Task: estimate the r²SCAN result for Ag occupying Al sites at the (211) twin boundary of θ-CuAl2 (1 solute atom per 0.74 nm²) (remark: not checked against measurements).
Answer: E_seg at the most stable segregation site, relative to a substitutional site in bulk CuAl2 (negative if bound) -0.38 eV